DFT results

compound & space group & theory & remark & result & experiment \\
\hline
Cs$_2$Pb$_2$IBr$_5$ & I4/mmm, tetragonal & r2SCAN & - & hole mass (harmonic mean over directions) 0.173 m_e & - \\
titania (TiO$_2$) & P6$_2$22, hexagonal & rSCAN & doubtful & hole mass (harmonic mean over directions) 1.743 m_e & TiO2 (anatase, I41/amd): hole mass = 0.8 m_e \\
Zr$_3$GeO$_8$ & I$\bar{4}$2m, tetragonal & PBEsol & - & hole mass (harmonic mean over directions) 1.863 m_e & - \\
SnSi5C6 & Pm & GFN1-xTB (tight binding) & - & hole mass (harmonic mean over directions) 0.894 m_e; shear modulus (Hill average) 124.2 GPa; Young's modulus (Hill average) 307.8 GPa; highest zone-centre vibration of the computed cell 834.9 cm⁻¹ & - \\
SnSiGe$_2$O$_8$ & P$\bar{1}$, triclinic & TASK & - & hole mass (harmonic mean over directions) 1.413 m_e & - \\
LaGaTe3 & P3m1 & LDA & doubtful & hole mass (harmonic mean over directions) 0.505 m_e & - \\
GaAlAsSb & P3m1, trigonal & PBE & - & hole mass (harmonic mean over directions) 0.155 m_e & - \\
CaHfO$_2$F$_2$ & R3m, rhombohedral & PBEsol & doubtful & hole mass (harmonic mean over directions) 5.927 m_e & - \\
niobium oxide arsenate (NbAsO$_5$) & Pnma, orthorhombic & PBE & doubtful & hole mass (harmonic mean over directions) 2.388 m_e & - \\
boron nitride (BN) & Fmm2, orthorhombic & LDA & - & hole mass (harmonic mean over directions) 0.894 m_e & - \\
W$_2$Mo$_2$Te$_3$SSe$_4$ & Pm, monoclinic & r2SCAN+D3(BJ) & - & hole mass (harmonic mean over directions) 1.095 m_e; energy of mixing from WMoS2Se2 and WMoTe2Se2 in the Pm structure 11.90 meV/atom & - \\
Ta$_5$NbO$_{15}$ & P1, triclinic & r2SCAN+D3(BJ)-ATM & - & hole mass (harmonic mean over directions) 2.223 m_e & - \\